Si_Ge (q = 0) (next to 3 Si and 1 Sn) in ordered Sn₀.₂₅Si₀.₂₅Ge₀.₅ (No. 160) (28-site supercell) was studied in DFT-PBEsol, where its mean density of states in a window of roughly ±0.4 eV centred on E_F equals 0.082 states/eV per atom.
A neutral W vacancy (site 1 of 2) in TaW3Se8 (P-6m2) (36-atom cell) was studied in PBE+D3(BJ), where its mean density of states in a window of roughly ±0.4 eV centred on E_F equals 0.442 states/eV per atom.
Within DFT-PBE, v_Te (q = 0) in PtSeTe (No. 156) (27-site supercell) is found to have a mean density of states in a window of roughly ±0.4 eV centred on E_F of 0.411 states/eV per atom.
intermetallic CoAu₃ (No. 221) was studied in DFT-PBE (remark: not the ground state; doubtful), where its mean density of states in a window of roughly ±0.4 eV centred on E_F equals 0.975 states/eV per atom and its degree of spin polarisation around E_F equals -67.82 %.